Relaxed structures from a DFT study of the aqueous cleavage of the In-As bond of InCl2(H2O)-AsH2 (a cluster model of InAs) by HF; 3 further explicit waters

They can include metastable forms and fragments. Learned potentials proposed many of the starting structures.

An intermediate (1 As, 2 Cl, 1 F, 11 H, 1 In and 4 O atoms, singlet), relaxed in B3LYP-D4 in a continuum of water:
20
pbc="F F F"
O 0.879 1.779 -0.906
In 1.15 -0.384 -0.244
Cl 2.253 -0.887 -2.407
Cl 3.136 0.252 1.106
As 0.88 -2.929 0.681
F -1.53 1.795 -1.677
O -0.149 0.282 1.517
O -0.906 -0.628 -1.224
O -2.163 1.862 0.841
H 1.495 2.031 -1.613
H -0.054 1.908 -1.278
H 0.73 -3.082 2.168
H -0.304 -3.705 0.176
H -1.547 -1.026 -0.613
H 0.374 0.722 2.207
H -0.903 0.911 1.293
H 2.007 -3.879 0.392
H -1.274 0.282 -1.466
H -2 1.933 -0.14
H -2.074 2.763 1.186

The reactants' complex (1 As, 2 Cl, 1 F, 11 H, 1 In and 4 O atoms, singlet), relaxed in B3LYP-D4 in a continuum of water:
20
pbc="F F F"
O -1.126 2.229 -0.742
In 0.55 -1.428 -0.477
Cl 1.604 -3.297 -1.653
Cl -1.364 -0.762 -1.921
As 0.969 -0.334 1.834
F 1.222 2.529 -1.057
O -0.933 -3.131 0.503
O 1.966 0.033 -1.713
O -1.507 2.142 1.913
H -1.323 2.19 0.236
H -1.325 1.333 -1.088
H 1.312 -1.667 2.49
H 2.423 -0.016 1.507
H -1.405 -3.684 -0.142
H -2.376 1.808 2.189
H -1.632 -2.72 1.038
H 1.891 -0.052 -2.677
H 1.74 0.972 -1.51
H 0.191 2.412 -0.908
H -0.877 1.443 2.175
